Computed values

compound	symmetry	case	method	remark	result
trigonal ordered WS$_{1.5}$Se$_{0.5}$	P$\bar{3}$m1, No. 164	+2.4% biaxial strain in the (0001) plane, other dimensions held	SevenNet-0+D3(BJ) (machine-learned potential)	-	lowest optical-branch frequency at the BZ center (negative for an imaginary mode) 11.94 cm^-1
zirconium tin sulfide (ZrSnS$_4$)	-	two-dimensional (2D) nanosheet	DFT (PBE)	-	lowest optical-branch frequency at the BZ center (negative for an imaginary mode) 24.02 cm^-1
rhombohedral scandium aluminum oxide (ScAlO$_3$)	R3c, No. 161	-1.5% biaxial strain in the (0001) plane	SevenNet-0 (machine-learned potential)	-	lowest optical-branch frequency at the BZ center (negative for an imaginary mode) 234.9 cm^-1
orthorhombic ordered Si$_{0.5}$Sn$_{0.5}$	Pmma, No. 51	-	optB86b-vdW	doubtful	lowest optical-branch frequency at the BZ center (negative for an imaginary mode) 39.79 cm^-1
wurtzite CdTe	P63mc	-0.8% biaxial strain in the (0001) plane	DFT (PBEsol)	-	lowest optical-branch frequency at the BZ center (negative for an imaginary mode) 27.07 cm^-1
Heusler Au$_2$InY	-	-	AM05	-	lowest optical-branch frequency at the BZ center (negative for an imaginary mode) 75.80 cm^-1
alpha-Ti	P63/mmc	+2.4% biaxial strain in the (0001) plane	PW91	-	lowest optical-branch frequency at the BZ center (negative for an imaginary mode) 135.7 cm^-1
rhombohedral CLiNO	R3m, No. 160	-	DFT (PBEsol)	-	lowest optical-branch frequency at the BZ center (negative for an imaginary mode) 88.81 cm^-1; mean electronic dielectric constant ε$_∞$ 2.582; mean long-wavelength refractive index 1.607; linear birefringence (e-ray index minus o-ray index) 0.332
trigonal GaGeHSr	P3m1, No. 156	-	DFT (PBE)	-	lowest optical-branch frequency at the BZ center (negative for an imaginary mode) 108.4 cm^-1
tetragonal C$_2$MoSi	P$\bar{4}$m2, No. 115	-	DFT (PBE)	-	lowest optical-branch frequency at the BZ center (negative for an imaginary mode) 204.7 cm^-1
rutile O$_2$Sn	P4$_2$/mnm, No. 136	+1.6% biaxial strain in the (001) plane	rigid-ion Morse (force field)	-	lowest optical-branch frequency at the BZ center (negative for an imaginary mode) 168.3 cm^-1
tetragonal mercury strontium nitride (HgSrN)	P4$_2$/mmc, No. 131	-	DFT (PBEsol)	-	lowest optical-branch frequency at the BZ center (negative for an imaginary mode) 34.45 cm^-1
cubic CsF$_3$Pb	-	-	CHGNet 0.3.0+D3(BJ) (machine-learned potential)	-	lowest optical-branch frequency at the BZ center (negative for an imaginary mode) 23.39 cm^-1
dhcp Al	-	-	PBE+D3(BJ)	-	lowest optical-branch frequency at the BZ center (negative for an imaginary mode) 89.13 cm^-1
rhombohedral HLiO$_6$V$_2$	R3, No. 146	on the lattice of LiHNb2O6	PET-OMAD-S (machine-learned potential)	-	lowest optical-branch frequency at the BZ center (negative for an imaginary mode) -1453 cm^-1
hexagonal MoSe$_2$Te$_2$W	P$\bar{6}$m2, No. 187	-	DFT-LDA	-	lowest optical-branch frequency at the BZ center (negative for an imaginary mode) 30.26 cm^-1
Mg3ZnSi2O8	R-3m	-	DFT (PBE)	-	lowest optical-branch frequency at the BZ center (negative for an imaginary mode) 130.9 cm^-1
cubic ordered Cd$_{0.5}$Zn$_{0.5}$	Fd$\bar{3}$m, No. 227	-	PET-OMat-S (machine-learned potential)	-	lowest optical-branch frequency at the BZ center (negative for an imaginary mode) 66.57 cm^-1
HfTiB4	P6/mmm	+3.6% uniaxial strain along [0001], other dimensions held	DFT (r2SCAN)	-	lowest optical-branch frequency at the BZ center (negative for an imaginary mode) 205.7 cm^-1
BiSb	R3m	+1.5% biaxial strain in the (11-20) plane	PET-OMat-S (machine-learned potential)	-	lowest optical-branch frequency at the BZ center (negative for an imaginary mode) 99.62 cm^-1
tetragonal Ag$_3$Sn intermetallic	I4/mmm, No. 139	-	DFT (PBEsol)	-	lowest optical-branch frequency at the BZ center (negative for an imaginary mode) 88.87 cm^-1
1T-NbSe$_2$	P$\bar{3}$m1, No. 164	-1% biaxial strain in the (0001) plane	rev-vdW-DF2	-	lowest optical-branch frequency at the BZ center (negative for an imaginary mode) 144.9 cm^-1
YSc2N3	Cmcm	-1.5% uniaxial strain along [010]	DFT (PBE)	-	lowest optical-branch frequency at the BZ center (negative for an imaginary mode) -71.20 cm^-1
AlB2-type B$_2$Hf	P6/mmm, No. 191	+2.4% biaxial strain in the (0001) plane	MACE-MPA-0 (machine-learned potential)	-	lowest optical-branch frequency at the BZ center (negative for an imaginary mode) 363.1 cm^-1